First-principles data

Within GGA-PBEsol, Ti2CrPt9 [P4/mmm] ((110) plane strained biaxially by -2%) is found to have an atomic volume of 14.4 A^3/atom.

Within rev-vdW-DF2, GeSnTe4 [Cmc21] is found to have a density of electronic states g(E) within roughly 0.4 eV on either side of the Fermi level of 0.450 states/eV per atom.

Within r²SCAN, Cd5S4Se [I4/m] ([001] axis strained uniaxially by -1%) is found to have a calculated minimum direct energy gap of 0.896 eV.

Within r²SCANh, wurtzstannite Cu2HgGeS4 (under an applied pressure of 12 GPa) is found to have a calculated electronic band gap of 1.51 eV. In the lab, Cu2HgGeS4 (high-temperature orthorhombic, Pmn21) at ambient pressure shows a band gap of 1.6 eV.

Within HSE06+D3(BJ), C2H6Zn [P21/c] (remark: doubtful: it includes the strain energy of another functional's geometry) is found to have a ΔEf of -0.05 eV/atom.

X2 phase Y2SiO5 ((001) plane strained biaxially by -1%) was studied in SevenNet-l3i5 (machine-learned potential), where its elastic strain energy equals 1.887 meV/atom and its avg. in-plane stress (+ = tension) equals -2.205 GPa.

3R-LaCuO2 ((11-20) plane strained biaxially by +1.5%) was studied in PET-MAD-S 1.6+D3(BJ) (machine-learned potential), where its elastic strain energy equals 4.651 meV/atom and its avg. in-plane stress (+ = tension) equals 2.732 GPa.

C15H15N3O2 [P-1] (under an applied pressure of 2 GPa) was studied in rVV10, where its maximum distance from H to its first-shell neighbors equals 1.101 Å and its volumetric change equals -9.844 %.

PdAuSi4 [P4/mmm] was studied in PET-OMat-S (machine-learned potential), where its lowest zone-centre optic mode frequency (negative when imaginary) equals 73.96 1/cm.

Within GGA-PBEsol, Li4SrAs2 [R-3m] is found to have an atomic volume of 18.8 A^3/atom.

Ca2IrGaO6 [C2/m] ((010) plane strained biaxially by -0.75%) was studied in HSE, where its total magnetic moment per atom equals 0.20 μB/atom.

Within r²SCAN, Nb3Rh [Pm-3n] is found to have a B0 of 215 GPa.

TaSi2C3 [P3m1] (under an applied pressure of 6 GPa) was studied in r²SCAN, where its atomic volume equals 11.3 A^3/atom.

TiVCSi [P-3m1] was studied in PET-OMAD-S (machine-learned potential) (remark: without LO-TO splitting), where its top zone-centre optical mode equals 687 1/cm.

Within r²SCAN, FeTeCl7 [P1] is found to have a total magnetic moment per atom of 0.56 μB/atom.

Within LAK, Ti3Ru2Cu [P-3m1] (remark: doubtful: it includes the strain energy of another functional's geometry) is found to have a ΔEf of -0.56 eV/atom.